Computed values

CeLa2O5 (space group R-3m) / HSE / band gap by HSE06 3.57 eV
MgCuF4 (space group Cmmm) / HSE / band gap by HSE06 4.28 eV